DFT results

Compound  Space group  Case  Method  Volume [Å³ per atom]
PdNi$_{3}$Ge$_{4}$  Pm  -  PBE  14.7
CsLu$_{2}$CAs  P4mm  -  PBE  33.2
Li$_{3}$Mn$_{3}$SbO$_{8}$  C2/m  +2.4% biaxial strain in the (001) plane  PBEsol  10.8
Y4As2O3  P-6m2  -  LDA  18.0